r²SCAN+rVV10 predicts that germanium on the silicon site (Ge_Si) in monoclinic Y4SiAsS2 (P2/m) (substituted fraction x = 1/4) (remark: doubtful) has a DOS within ~0.4 eV of EF of 0.212 states/eV per atom.
PET-OMat-S (machine-learned potential) gives hexagonal Y3NiLiCuAl3 (P-62c) a formation enthalpy of -0.41 eV/atom.
r²SCAN+rVV10 predicts that triclinic PtTeSeS3 (P-1) has a bulk modulus K of 36 GPa.
HISS predicts that the monoclinic Ba3NF3(010) surface (P21/m) (4.0 Å thin film) has a CBM depth below vacuum of 0.96 eV.
BLYP predicts that gallium on the aluminum site (Ga_Al) (site 5 of 5) in monoclinic Nb2MoAl9 (C2/m) (substituted fraction x = 1/27) (remark: doubtful: the cells may differ in a second way, such as a distortion that only some of them made, so their differences needn't come from the stated change) has a DOS within ~0.4 eV of EF of 0.256 states/eV per atom, a total magnetic moment per cell of 0.004 μB and a maximum local spin moment of 0.000 μB.
vdW-DF-C09 gives a neutral Ge interstitial in Y2Ni4SnGe3 (P-4m2) (30-atom cell, from the pure elements) (remark: doubtful: it includes the strain energy of another functional's geometry) an E_f of 1.83 eV.
SOGGA predicts that orthorhombic In3As2P (Cmc21) has a formation enthalpy of -0.14 eV/atom.
LDA predicts that cubic Mg3AuN (Pm-3m) has a DOS within ~0.4 eV of EF of 0.313 states/eV per atom.
PET-OMat-S (machine-learned potential) gives rhombohedral Ru5Co2 (R-3m) (remark: without LO-TO splitting) a top zone-centre optical mode of 249 cm-1.
HSE06 predicts that Zn substituting for Mn (5-fold site) in Mn3N2 (P4/mmm) (1 in 24) has a total magnetic moment per cell of 4.835 μB and a maximum local spin moment of 3.901 μB.
r2SCAN predicts that arsenic on the selenium site (As_Se) (site 2 of 3) in monoclinic V2Sn2S5Se3 (Pm) (substituted fraction x = 1/6) (remark: doubtful: the cells may differ in a second way, such as a distortion that only some of them made, so their differences needn't come from the stated change) has a DOS within ~0.4 eV of EF of 0.337 states/eV per atom and a spin polarization near EF of 62.01 %.
r2SCAN gives the neutral gallium vacancy (V_Ga) in tetragonal Ca2InGaN2 (P4mm) (24-site supercell) an average outward displacement of the defect's nearest neighbors of 0.235 Å and a largest host-atom relaxation distance of 0.235 Å.
HSE06 gives monoclinic La2Pt2Ge3 (P21/m) a DOS within ~0.4 eV of EF of 0.283 states/eV per atom.
PBEsol+SOC gives the trigonal RhCo3Ni2(11-20) surface (P3m1) (3.8 Å thin film) a net magnetic moment μ of 1.31 μB/atom.
LDA predicts that the (110) surface of CaNiIn4 (Cmcm) (12.7 Å film) has a WF of 3.92 eV.
PBEsol gives a neutral Ni-on-Rh antisite (site 1 of 2) in RuRh2NiAl4 (Amm2) (32-atom cell, from the pure elements) an E_f of 1.16 eV.
HSE12s predicts that the (100) surface of LaPt3Sb (I4mm) (12.5 Å film) has a calculated band gap Eg of 0.00 eV.
PBEsol gives rhombohedral MgMnIn4Se8 (R3m) a ρ of 5.485 g/cm3, an average nearest-neighbor distance of 2.630 Å, an a-axis length of 7.978 Å, a cell length c of 19.29 Å and an average distance d_avg from Se to the 4 nearest atoms of 2.688 Å.
HSE03 gives the matlockite-type GdOCl(100) surface (9.7 Å thin film) a calculated band gap Eg of 5.03 eV.
HSE06 predicts that tetragonal SrCa2Ga2 (P4/mbm) has a calculated band gap Eg of 0.00 eV.
WC predicts that the orthorhombic Sc2WBiO8(010) surface (Cmmm) (6.9 Å thin film) has a DOS within ~0.2 eV of EF of 0.138 states/eV per atom.
r²SCAN+SOC predicts that Zn substituting for Ga in Y2Ir3Ga (P63/mmc) (1 in 6) has a substitution energy of 0.69 eV.
optPBE-vdW gives Ba substituting for Sr in SrCu2O3 (Pmmn) (1 in 8) a DOS within ~0.4 eV of EF of 0.303 states/eV per atom.
optB86b-vdW predicts that neutral carbon at an interstitial site (C_i) in rhombohedral Ca2PtAl3 (R-3m) (24-atom simulation cell, with respect to the elemental phases) (remark: doubtful: it includes the strain energy of another functional's geometry) has an E_f of 2.10 eV.
PBEsol predicts that Mg2LaPrPt2In6 (Pmm2) has an atomic volume of 22.4 A^3/atom.
HSE06 predicts that the monoclinic Pt2Ni8Ga(110) surface (C2/m) (6.9 Å thin film) (remark: doubtful: it includes the strain energy of another functional's geometry) has a surface energy per unit area of 1.70 J m⁻².
r²SCAN+SOC gives tetragonal Y4Sc4CdIn23 (I4/mmm) a DOS within ~0.4 eV of EF of 0.405 states/eV per atom.
r²SCAN+rVV10 predicts that CaSb7Te6 (R3m) (far pair) (remark: doubtful: it includes the strain energy of another functional's geometry) has an E(pair) − E(isolated defects) of 2.112 eV.
r2SCAN predicts that Ba3MgCd3Au4 (Cm) has a DOS within ~0.4 eV of EF of 0.503 states/eV per atom and a mixing energy relative to Ba3Mg4Au4 and Ba3Cd4Au4 in the Immm structure of -6.001 meV per atom.
HSE06 gives Si substituting for P in LaH6P3O12 (P3) (1 in 9) an a-axis length of 6.835 Å, a cell length c of 6.129 Å, an average distance from the impurity site to the 4 nearest atoms of 1.613 Å and a change in average atomic volume of 0.921 %.
SevenNet-0 (machine-learned potential) predicts that TiSiO4 (P-421m) has a formation enthalpy of -2.77 eV/atom.
PBEsol gives a neutral Te vacancy in Zr7Te (Fm-3m) (32-atom cell, Zr-rich) an E_f of 3.16 eV.